{"compound": "CuHg2InSe4", "space_group": "Cm", "system": "temperature: 300", "method": "PET-MAD, anharmonic (SCPH), static frequency at 300 K, on a structure that the potential relaxed and DFT didn't", "static frequency of the lowest Γ-point optical phonon at 300 K from SCPH with a machine-learned potential [cm⁻¹]": 21}
{"compound": "MgHf3N4", "space_group": "Pm-3m", "system": "temperature: 300", "method": "PET-MAD, anharmonic (SCPH), static frequency at 300 K, on a structure that the potential relaxed and DFT didn't", "static frequency of the lowest Γ-point optical phonon at 300 K from SCPH with a machine-learned potential [cm⁻¹]": 138}
{"compound": "NaCuGe", "space_group": "I4/mmm", "system": "temperature: 300", "method": "PET-OMAD, anharmonic (SCPH), static frequency at 300 K, on a structure that the potential relaxed and DFT didn't", "static frequency of the lowest Γ-point optical phonon at 300 K from SCPH with a machine-learned potential [cm⁻¹]": 73}
{"compound": "chalcopyrite AgAlS2", "space_group": "I-42d", "system": "temperature: 300", "method": "PET-MAD, anharmonic (SCPH), static frequency at 300 K, on a structure that the potential relaxed and DFT didn't", "static frequency of the lowest Γ-point optical phonon at 300 K from SCPH with a machine-learned potential [cm⁻¹]": 37}